Computed values

the reaction AlH(CH3)2F* + TaF4* → Al(CH3)2F* + TaHF4* on Al-terminated Al3Ta(110) / RPBE//rev-vdW-DF2 (remark: no saddle, as the path falls straight to the products) / E_max(proposed path) − ΣE(separately adsorbed reactants) 0.66 eV
the reaction MoI2* + H* → MoI* + HI* on Mo(110) / r2SCAN+rVV10//rev-vdW-DF2 (remark: the same calculation in rev-vdW-DF2 missed its lab check; a bond is so stretched that an adsorbate may be little more than its pieces; no saddle, and the path may rise further; the top lies below the separated reactants or products) / E_max(proposed path) − ΣE(separately adsorbed reactants) 1.84 eV